Calculated properties

At the r2SCAN+D4 level, monoclinic SbAsO4 (P21/m) shows an exfoliation energy of 27.2 meV/Å² and a non-dispersion part of the exfoliation energy of 14.4 meV/Å². According to r2SCAN+rVV10, GaTa4Se9 (P3m1) has an exfoliation energy of 12.2 meV/Å². At the r2SCAN+rVV10 level, PdInTe4 (P-1) shows an exfoliation energy of 33.5 meV/Å² and a non-dispersion part of the exfoliation energy of 17.2 meV/Å². At the r2SCAN+D4 level, Ta4WSe2 (I4/mmm) shows an exfoliation energy of 25.3 meV/Å² and a non-dispersion part of the exfoliation energy of 8.3 meV/Å².